TiTe4, slab model of the (110) surface, about 14 Å thick, with selenium in place of the outermost tellurium by HSE06 => density of states within about 0.2 eV of the Fermi level 0.151 states/eV per atom
Ti3WRu4 (R-3m) by HSE06 => density of states within about 0.2 eV of the Fermi level 0.561 states/eV per atom
VPd3, slab model of the (111) surface, about 11 Å thick, with platinum in place of the outermost palladium by HSE06 => density of states within about 0.2 eV of the Fermi level 0.459 states/eV per atom, spin polarisation near the Fermi level 20.85 %, largest spin moment on one atom 2.107 μB
ScZrP2 (R-3m), (11-20) face, slab thickness = 5.5 Å by GGA-PBEsol => density of states within about 0.2 eV of the Fermi level 0.416 states/eV per atom